DFT results

* diamond cubic elemental silicon, substitutional N complexed with an interstitial O atom (N$_\text{Si}$–O$_\text{i}$), charge 0, spin 1/2, about C1 symmetry, nucleus: Si with 3 Si at 2.32 to 2.33 Å, with the most spin: DD-PBE0 on HSE06 geometries (remark: the isotropic part lacks core polarization) A$_{iso}$(²⁹Si) -204 MHz, A$_{dip}$(²⁹Si) (A∥ = A$_{iso}$ + 2A_dip) -58.2 MHz